Simulation summary

Q: What does LAK on r²SCAN geometries give for an O atom (bonded to 1 In and 2 Ga; to 2 In and 2 Ga without the defect; 3.63 Å from the defect) at an O vacancy holding one H (charge -1; as H on metal; the missing O was bonded to 1 In and 3 Ga; nearest metals Ga at 1.7 Å, Ga at 1.9 Å, Ga at 2.2 Å, In at 2.5 Å and Ga at 3.4 Å) in amorphous In-Ga-O with In:Ga = 1:2 (remark: such values missed their lab check; a learned potential made the glass; it may ionize in a larger cell; metals trap two of the electrons, and in HSE06 such forms are almost never as stable as charge +1)?
A: The oxygen-17 quadrupolar coupling C_Q is 5.06 MHz.

Task: estimate the r2SCAN meta-GGA result for an O atom (bonded to 1 In and 3 Zn; 3.48 Å from the defect) at interstitial H (charge +1; as a hydroxyl; nearest metals Zn at 2.2 Å, Zn at 2.4 Å, Zn at 2.4 Å, Zn at 2.5 Å and Zn at 3.2 Å) in amorphous In-Ga-Zn oxide (In:Ga:Zn = 2:1:3) (remark: such values missed their lab check; a learned potential made the glass; includes a lasting rearrangement of the glass).
Answer: oxygen-17 quadrupolar coupling C_Q -3.25 MHz and EFG asymmetry parameter η 0.83